{"compound": "hexagonal Zr", "space_group": "P63/mmc, no. 194", "system": "H hopping between interstitial positions, no tunneling, in the fastest direction, nearly isotropic, under 1 bar of H2, as if the solution stayed dilute and no compound formed", "method": "r2SCAN + harmonic transition-state theory", "remark": "this method missed its lab check on activation energies; beyond the dilute limit, so only a formal value", "common logarithm of the permeability coefficient in atoms per metre per second at 100 °C": 20.1, "common logarithm of the permeability coefficient in atoms per metre per second at 400 °C": 19.8, "common logarithm of the permeability coefficient in atoms per metre per second at 800 °C": 19.7}
{"compound": "hexagonal Pd2Si", "space_group": "P-62m, no. 189", "system": "O hopping between interstitial positions, in the fastest direction, along [001], under 1 bar of O2, as if the solution stayed dilute and no compound formed", "method": "PBEsol + harmonic transition-state theory on rescaled r2SCAN geometries and vibrations", "remark": "not checked against measurements; one saddle of the network is mostly a move of host atoms, with an assumed prefactor; reaching this path from the most stable site may cost more", "common logarithm of the permeability coefficient in atoms per metre per second at 100 °C": 6.0, "common logarithm of the permeability coefficient in atoms per metre per second at 400 °C": 11.4, "common logarithm of the permeability coefficient in atoms per metre per second at 800 °C": 14.0}
{"compound": "IrAl", "space_group": "Pm-3m", "system": "H migration by the interstitial mechanism, no tunneling, under 1 bar of H2, as if the solution stayed dilute and no compound formed", "method": "PBEsol + harmonic transition-state theory on rescaled r2SCAN geometries and vibrations", "remark": "not checked against measurements; the real crystal is probably full of vacancies, unlike this ideal one", "common logarithm of the permeability coefficient in atoms per metre per second at 100 °C": -8.3, "common logarithm of the permeability coefficient in atoms per metre per second at 400 °C": 4.1, "common logarithm of the permeability coefficient in atoms per metre per second at 800 °C": 9.8}
{"compound": "RuSi", "space_group": "Pm-3m", "system": "Cl migration by the interstitial mechanism, under 1 bar each of HCl and H2, as if the solution stayed dilute and no compound formed", "method": "r2SCAN + harmonic transition-state theory", "remark": "not checked against measurements; the small cell strains the interstitial, raising its energy; the small cell strains the saddle, raising its energy", "common logarithm of the permeability coefficient in atoms per metre per second at 100 °C": -126.5, "common logarithm of the permeability coefficient in atoms per metre per second at 400 °C": -62.5, "common logarithm of the permeability coefficient in atoms per metre per second at 800 °C": -32.7}
{"compound": "cubic RhAl", "space_group": "Pm-3m, no. 221", "system": "F hopping between interstitial positions, under 1 bar of F2, as if the solution stayed dilute and no compound formed", "method": "r2SCAN+rVV10 + harmonic transition-state theory on rescaled r2SCAN geometries and vibrations", "remark": "not checked against measurements", "common logarithm of the permeability coefficient in atoms per metre per second at 100 °C": -1.9, "common logarithm of the permeability coefficient in atoms per metre per second at 400 °C": 7.1, "common logarithm of the permeability coefficient in atoms per metre per second at 800 °C": 11.3}
{"compound": "cubic NiAl", "space_group": "Pm-3m, no. 221", "system": "O hopping between interstitial positions, under 1 bar of O2, as if the solution stayed dilute and no compound formed", "method": "RPBE + harmonic transition-state theory on rescaled r2SCAN geometries and vibrations", "remark": "not checked against measurements; rough, as the barrier is comparable to kT; beyond the dilute limit, so only a formal value", "common logarithm of the permeability coefficient in atoms per metre per second at 100 °C": 19.4, "common logarithm of the permeability coefficient in atoms per metre per second at 400 °C": 18.6}
{"compound": "hexagonal Ru", "space_group": "P63/mmc, no. 194", "system": "Cl hopping between interstitial positions, in the fastest direction, nearly isotropic, under 1 bar each of HCl and H2, as if the solution stayed dilute and no compound formed", "method": "RPBE + harmonic transition-state theory on rescaled r2SCAN geometries and vibrations", "remark": "not checked against measurements; the small cell strains the interstitial, raising its energy; the small cell strains the saddle, raising its energy", "common logarithm of the permeability coefficient in atoms per metre per second at 100 °C": -99.6, "common logarithm of the permeability coefficient in atoms per metre per second at 400 °C": -47.7, "common logarithm of the permeability coefficient in atoms per metre per second at 800 °C": -23.5}
{"compound": "cubic Co", "space_group": "Fm-3m, no. 225", "system": "C hopping between interstitial positions, ferromagnetic, under 1 bar each of CH4 and H2, as if the solution stayed dilute and no compound formed", "method": "RPBE + harmonic transition-state theory", "remark": "this method missed its lab check on diffusivities; beyond the dilute limit, so only a formal value", "common logarithm of the permeability coefficient in atoms per metre per second at 800 °C": 13.0}